Computed values

aluminum nitride, Ca substitutional on Al next to a N vacancy (Ca_Al–V_N), charge -2 by DFT (r2SCAN) (remark: such values missed their lab check, which had only other elements) -> initial-state shift in Al 2p core-electron binding energy (ΔCEBE) from its perfect-crystal value, for a single atom 2.2 Å from the defect center -0.85 eV, initial-state ΔE_B(Al 2p), defective minus perfect crystal, for a single atom 2.3 Å from the defect centre (lower signed value of 2 site types there) -1.40 eV, initial-state ΔE_B(Al 2p) w.r.t. perfect crystal (one atom at r = 2.3 Å from defect center, higher-valued of 2 site types at this r) -1.12 eV, initial-state shift in Al 2p core-electron binding energy (ΔCEBE) from its perfect-crystal value, for a single atom 2.9 Å from the defect center -1.13 eV, initial-state Al 2p core-level binding-energy shift relative to the perfect crystal, averaged over 2 atoms 3.3 Å from the defect center -1.02 eV
sapphire (aluminum oxide), Ca substitutional on Al next to a Si substitutional on Al (Ca_Al–Si_Al), charge -2 by DFT (r2SCAN) (remark: such values missed their lab check, which had only other elements) -> initial-state shift in Al 2p core-electron binding energy (ΔCEBE) from its perfect-crystal value, for a single atom 2.9 Å from the defect center -0.77 eV, initial-state shift in Al 2p core-electron binding energy (ΔCEBE) from its perfect-crystal value, for a single atom 3.5 Å from the defect center -1.27 eV